Compound	System	Functional	Remark	Distance between N and its nearest neighbor F in the +3 charge state [Å]	Magnitude of the N displacement from its lattice site for defect charge +3 [Å]	Distance between N and its nearest neighbor Al in the +1 charge state [Å]	Magnitude of the N displacement from its lattice site for defect charge +1 [Å]	Distance between N and its nearest neighbor Al in the -1 charge state [Å]	Magnitude of the N displacement from its lattice site for defect charge -1 [Å]
rhombohedral aluminium trifluoride	N atom occupying a F lattice site	hybrid DFT (HSE06)	this charge state isn't settled	1.34	1.34	2.25	0.50	1.79	0.26